DFT results

Within GGA-PBEsol, rhombohedral ZrHfN₂ (space group No. 166) (cell parameters taken from YHfN₂) is found to have a resistivity from phonons at 300 K (in the basal plane) of 19.28 μΩ cm, a resistivity from phonons at 300 K (along c) of 23.66 μΩ cm, an electron-phonon coupling constant λ of 0.846 and an electrons' mean free path at 300 K of 4.124 nm. orthorhombic MnIr₂ (space group No. 65) (+3.6% [010] uniaxial strain) was studied in r²SCAN, where its lattice constant a equals 3.792 Å, its lattice constant b equals 12.04 Å, its lattice constant c equals 3.713 Å, its density equals 17.22 g/cm³, its mean distance to the nearest neighbour equals 2.654 Å and its shortest distance from Ir to its first shell of neighbours equals 2.653 Å.